{"formula": "Ca5Ag3", "sg": "I4/mcm", "case": "r2SCAN structure", "xc": "LAK", "average Fermi velocity [×10⁵ m/s]": 4.67}
{"formula": "defect complex of an oxygen vacancy and an added hydrogen atom near the a-HfO2/a-In3GaZn2O8 heterointerface", "case": "2.0 Å into the amorphous HfO2 from interface 1", "xc": "TASK", "remark": "one site in one model; the passivant doesn't stay bonded at the defect; its depth differs with its charge; the same calculation in HSE06 missed its lab check", "thermodynamic charge-state transition energy (+3/+1) measured from the valence band top of amorphous In3GaZn2O8 [eV]": 1.89}
{"formula": "β-gallium oxide", "sg": "C2/m, monoclinic", "case": "Cu_Ga defect, charge +1, spin 3/2, on the Ga site with 6 O at a mean 2.00 Å, about Cs symmetry, nucleus: O with 2 Ga at 1.84 to 1.94 Å and 1 Cu at 1.95 Å, 1.95 Å from the atom with the most spin, mean of 2 alike", "xc": "DFT-HSE06", "¹⁷O Fermi contact term [MHz]": -21.3, "anisotropic part b of the ¹⁷O hyperfine interaction (A∥ = a_iso + 2b) [MHz]": -9.73, "C_Q(¹⁷O) [MHz]": 6.30, "EFG asymmetry parameter η": 0.46, "spin-up minus spin-down electron count in the atom's Voronoi cell [electrons]": 0.175, "net s-electron spin within the atom's projector augmented-wave sphere [electrons]": 0.009}
{"formula": "InGaZnO4 in the amorphous state", "case": "Ga atom (bonded to 4 O; 2.75 Å from the defect) at interstitial H (charge -1; as a hydroxyl; nearest metals Ga at 2.4 Å, In at 2.6 Å, Ga at 2.7 Å, Zn at 2.8 Å and In at 3.3 Å)", "xc": "LAK on r2SCAN geometries", "remark": "such values missed their lab check; a learned potential made the glass; it may ionize in a larger cell; metals trap two of the electrons, and in HSE06 such forms are almost never as stable as charge +1", "⁷¹Ga quadrupolar coupling constant C_Q [MHz]": -16.3}
{"formula": "bare Ru(0001) slab", "case": "Ga atom (in CH3Ga; bonded to C, and to 3 Ru of the surface) of reacted GaMe3 (split into CH3Ga (on Ru) and 2 × CH3 (on Ru)), coverage 0.99 per nm²", "xc": "PBEsol ΔSCF on r2SCAN+rVV10 geometries", "remark": "its lab check passed, but had no case like this; its calibration, in a metal, may not carry over; other products may be lower", "Fermi-referenced Ga 2p3/2 XPS binding energy calibrated to a single measured peak [eV]": 1116.07}
{"formula": "bcc niobium", "case": "r2SCAN structure", "xc": "PBEsol + Boltzmann transport with a constant relaxation time", "remark": "the same calculation in r2SCAN missed its lab check on Hall coefficients for a constant mean free path", "295 K ordinary Hall coeff. (low field, − for electrons, + for holes) [×10⁻¹⁰ m³/C]": 0.775}
{"formula": "zinc blende GaN with Li on 12.5% of the cation sites and Nb on 12.5% of the cation sites", "case": "stress-free, one quasi-random Ga36Li6Nb6N48 cell", "xc": "DFT-r2SCAN", "remark": "not checked against measurements", "cell length a [Å]": 4.550}
{"formula": "Cu(111) (clean surface)", "case": "WCl5 adsorbed, 0.88 nm² cell, gas at 10 Pa", "xc": "transition-state theory on r2SCAN+rVV10", "log10 θ_eq of the intact molecule at 250 °C, neglecting reactions": 0.0}
{"formula": "an As dangling bond (backed by one Al, one Ga and one In) near the interface of Al2O3 on As-terminated In0.5Ga0.5As(001)", "case": "1.0 Å into the In0.5Ga0.5As from interface 2, the lower As-terminated (001) face of In0.5Ga0.5As against Al2O3, total charge +1, reaction: As-H → bare As + H in a nearby bond", "xc": "DFT-r2SCAN", "remark": "one path at one site in one model; the bonds that change differ from those named; an end point may not be fully relaxed; the products have a lower arrangement; not checked against measurements", "energy of the final state relative to the neutral passivated site alone and a hole at the valence edge of In0.5Ga0.5As [eV]": 0.95}
{"formula": "gas-phase dissociative ionization e⁻ + iPrCpH → C8H11 (SMILES C[C](C)C1=CC=CC1) + H⁺ + 2 e⁻", "case": "parent molecule: 1-isopropylcyclopentadiene", "xc": "PBE0-D3(BJ)//ωB97X-D3(BJ)", "E_th (thermochemical, 0 K) [eV]": 16.64}
{"formula": "wurtzite zinc oxide", "case": "S_O defect, charge 0, atom: O with 4 Zn at 1.98 Å, 5.2 Å from the defect", "xc": "PBEsol ΔSCF on r2SCAN geometries", "remark": "such values missed their lab check", "O 1s core-level shift (CLS) referenced to the ideal bulk crystal [eV]": 0.01}
{"formula": "slab model of the monoclinic ZrO2 (-111) surface (P21/c, free-standing, 8 cation layers)", "case": "with 4 H2O taken up on each face per 44 Å² cell", "xc": "r2SCAN+rVV10", "remark": "not checked against measurements; some molecules are loosely bound and turn easily; sensitive to the arrangement of H", "effective coordination number (ECN) in cation layer 7, counting from the face with higher E_vac": 6.7, "effective coordination number (ECN) in cation layer 8, counting from the face with higher E_vac": 6.7}
{"formula": "B19 AuCd", "case": "averaged over orientations, single crystal with fully diffuse surfaces", "xc": "r2SCAN+SOC + a Boltzmann size-effect model", "remark": "not checked against measurements; its bulk resistivity comes from a calculation that missed its lab check", "295 K resistivity of a 5 nm-thick film [micro-ohm cm]": 18.6, "295 K resistivity of a 10 nm-thick film [micro-ohm cm]": 14.2, "295 K resistivity of a 20 nm-thick film [micro-ohm cm]": 11.8, "295 K resistivity of a 50 nm-thick film [micro-ohm cm]": 10.4}
{"formula": "gas-phase dissociative electron attachment e⁻ + Hf(CH2tBu)Cl3 → HfCl3⁻ + CH2tBu", "xc": "B2GP-PLYP-D3(BJ)//ωB97X-D3(BJ)", "remark": "not checked against measurements", "E_th (thermochemical, 0 K) [eV]": 1.98}
{"formula": "Si(100)-(2×1) with two H per dimer, one on each dimer atom", "case": "H2 adsorbed, 1.18 nm² cell", "xc": "r2SCAN+rVV10", "Δμ per cell on adsorption (positive for positive end outward) [e Å]": 0.00, "zero-point energy correction to the adsorption energy [eV]": 0.03, "ΔS_ads (harmonic, 250 °C, 1 bar) [J/(mol K)]": -65}
{"formula": "decomposition of surface-bound CH2CHCHO to surface-bound CH2CHCO and hydrogen adatom on Rh(111)", "xc": "harmonic transition-state theory on r2SCAN+rVV10//rev-vdW-DF2", "remark": "the same calculation in rev-vdW-DF2 missed its lab check on barriers; the slab's lower magnetic state isn't used", "log₁₀ of the forward rate constant k_f (s⁻¹) at 200 °C": 11.3, "log₁₀ of the forward rate constant k_f (s⁻¹) at 300 °C": 11.7, "log₁₀ of the forward rate constant k_f (s⁻¹) at 400 °C": 11.9, "log10 of the reverse rate constant in s⁻¹ at 300 °C, per site at unit coverages": 7.8, "common logarithm of the reaction probability per molecule striking the surface from the gas at 300 °C": 0.0}
{"formula": "gallium-doped ZrO2 in the polar Pca2_1 phase, Ga on 6.25% of cation sites with compensating V_O on 1.56% of O sites", "case": "(111) film at 0% biaxial strain, one quasi-random Zr30Ga2O63 cell, single domain, axis 1 the long one and 3 along the polarization as counted from fluorite", "xc": "DFT-r2SCAN", "remark": "not checked against measurements", "piezoelectric charge constant d33,f of a clamped film, perpendicular to the film plane [pm/V]": -4.68}
{"formula": "wurtzite aluminum nitride", "sg": "P6_3mc, hexagonal", "case": "Zn_i defect, charge +2, no free-carrier scattering, 1e20 defects/cm³", "xc": "r2SCAN + T-matrix and Boltzmann transport", "remark": "this method missed its lab check on dopants that give free carriers; the defect's scattering is probably a little low", "average rate of phonon scattering by defects at 2 THz from bond-stiffness changes alone [ns⁻¹]": 0.32, "average rate of phonon scattering by defects at 3 THz from bond-stiffness changes alone [ns⁻¹]": 2.7, "average rate of phonon scattering by defects at 4 THz from bond-stiffness changes alone [ns⁻¹]": 22, "average rate of phonon scattering by defects at 6 THz from bond-stiffness changes alone [ns⁻¹]": 78, "average rate of phonon scattering by defects at 8 THz from bond-stiffness changes alone [ns⁻¹]": 140, "average rate of phonon scattering by defects at 12 THz from bond-stiffness changes alone [ns⁻¹]": 190}
{"formula": "Ta(C2H5)F4(ads) → TaF4(ads) + C2H5(ads) on Al3Ta(110) with Al termination", "xc": "optB88-vdW//rev-vdW-DF2", "remark": "the same calculation in rev-vdW-DF2 missed its lab check; the saddle has no imaginary mode on a rigid slab; the saddle is mainly another motion than the bond's breaking", "E_a from the adsorbed reactant [eV]": 0.42}
{"formula": "amorphous In-Ga-Zn oxide (In:Ga:Zn = 2:1:3)", "case": "O atom (bonded to 3 In and 1 Zn at 1.98 to 2.25 Å), defect-free, quenched sample 1", "xc": "r2SCAN with semicore states", "remark": "such values missed their lab check; a learned potential made the glass", "NQCC C_Q for ¹⁷O [MHz]": 3.08}
{"formula": "reaction Co(EtCp)2(g) + Si2H6(g) → CoSi2(s) + 2 cyclo[C(CHCH3)CHCHCHCH](g) + 4 H2(g)", "xc": "r2SCAN+rVV10//rev-vdW-DF2", "remark": "this method missed its lab check, putting depositions too far uphill", "reaction energy without zero-point or thermal corrections [eV]": 0.63, "Gibbs free energy of reaction at 200 °C and 1 bar partial pressure of each gas [eV]": -2.11, "Gibbs free energy of reaction at 300 °C and 1 bar partial pressure of each gas [eV]": -2.60, "Gibbs free energy of reaction at 400 °C and 1 bar partial pressure of each gas [eV]": -3.09}
{"formula": "the gas-phase dissociation SnHBr3 → SnHBr2 + Br", "xc": "B2GP-PLYP-D3(BJ)//ωB97X-D3(BJ)", "remark": "not checked against measurements", "bond cleavage energy at 0 K [eV]": 3.14}
{"formula": "bare W(110)", "case": "reaction Ta(NtBu)(NMe2)3 → Ta(NtBu)(NMe2)2* + NMe2* (Ta(NtBu)(NMe2)3 = (tert-butylimido)tris(dimethylamido)tantalum) at a full inhibitor layer of butanethiol (bound by BuSH → C4H9* + S* + ½ H2; 2.7 per nm²), less one molecule per cell,, 1.48 nm² cell", "xc": "rev-vdW-DF2//r2SCAN+rVV10", "remark": "not checked against measurements; a higher saddle may lie on the way; the inhibitors move aside, over an unknown barrier", "TS energy relative to separated reactants [eV]": -0.64, "transition-state energy relative to the adsorbed state [eV]": 0.13, "shift of the transition-state energy by the inhibitor, inhibited less uninhibited surface, each at its best site [eV]": 3.08}
{"formula": "amorphous mixed oxide of indium, gallium and zinc in the atomic proportions 10:1:1", "case": "Zn atom (neighbours O at 1.89, 1.96, 1.97 and 1.98 Å; nearest metal In at 2.91 Å), defect-free, quenched sample 3", "xc": "LAK ΔSCF on r2SCAN geometries", "remark": "not checked against measurements; a learned potential made the glass", "ΔBE(Zn 2p) relative to the Zn mean in the defect-free film [eV]": -0.01}